Formula & Symmetry & Case & Functional & Specific surface energy [J/m²] \\
\hline
orthorhombic HoCrB4 (holmium chromium boride) & Pbam & (010) facet, outermost layer 2 B, subsurface Ho & r²SCAN & 3.14 \\
SrNi2Sb2 & I4/mmm & (101) surface, ending in Sb over Ni & r²SCAN & 0.80 \\
triclinic MgV4O10·4H2O & P-1 & (100) facet, outermost layer O, subsurface H & r²SCAN+U & 0.58 \\
SrAuSi3 & I4mm & (100) surface, ending in SrAuSi3 over SrAuSi3 & r²SCAN & 0.81 \\
rhombohedral nickel subsulfide (Ni3S2) & R32 & (10-11) facet, outermost layer NiS, subsurface Ni & r²SCAN & 0.82 \\
hexagonal intermetallic Zr5Sn3 & P63/mcm & (10-10) facet, outermost layer Sn, subsurface Zr & r²SCAN & 1.58 \\
Ag4Bi2O5 & Pnna & (100) surface, ending in O over Ag & r²SCAN & 0.46 \\
monoclinic AlH2P3O10·2H2O & P2/c & (100) facet, outermost layer H, subsurface H and 2 O & r²SCAN+rVV10 & 0.26 \\
orthorhombic AgSbO(SeO3)2 & Cmcm & (100) facet, outermost layer Se, subsurface O & r²SCAN+rVV10 & 0.32 \\
triclinic BiPd2O4 (bismuth palladium oxide) & P-1 & (001) facet, outermost layer a half layer of Pd, subsurface BiO & r²SCAN & 1.10 \\
hexagonal Ti5Si3C & P63/mcm & (10-10) facet, outermost layer Si, subsurface Ti & r²SCAN & 2.14 \\
tetragonal intermetallic La2Pd2Bi & P4/mbm & (110) facet, outermost layer a half layer of Bi, subsurface La & r²SCAN+rVV10 & 1.13 \\
monoclinic K4Fe2O5 (potassium iron oxide) & P21/c & (010) facet, outermost layer O, subsurface O and KFe & r²SCAN+U & 0.85 \\
rhombohedral Hf6InN (hafnium indium nitride) & R-3 & (11-20) facet, outermost layer Hf, subsurface Hf and Hf & r²SCAN & 2.10 \\
Pd4B & C2/c & (11-1) surface, ending in Pd over Pd, Pd and PdB & r²SCAN & 1.56 \\
tetragonal Ta5As4 (tantalum arsenide) & I4/m & (100) facet, outermost layer As, subsurface Ta & r²SCAN & 1.57 \\
AuCu3-type YSn3 & - & (110) facet, outermost layer a half layer of Sn, subsurface YSn & r²SCAN & 0.55 \\
orthorhombic intermetallic BaAu & Pnma & (100) facet, outermost layer Au, subsurface Ba & r²SCAN & 0.58 \\
cubic thulium antimonide (TmSb) & Fm-3m & (110) facet, outermost layer TmSb, subsurface TmSb & r²SCAN+rVV10 & 1.37 \\
orthorhombic Ca2Si & Pnma & (100) surface, ending in Ca over Ca & r²SCAN & 0.88 \\
tetragonal intermetallic La2Rh2In & P4/mbm & (100) facet, outermost layer a half layer of In, subsurface Rh & r²SCAN & 0.98 \\
rhombohedral barium hexafluorogermanate (BaGeF6) & R-3 & (11-20) facet, outermost layer F, subsurface F and F & r²SCAN & 0.31 \\
Bi4Ti3O12 & Pc & (010) surface, ending in O over 3 O & r²SCAN & 0.94 \\
orthorhombic Ag2GeSeS2 & Cmc21 & (110) facet, outermost layer GeSeS, subsurface Ag & r²SCAN & 0.29 \\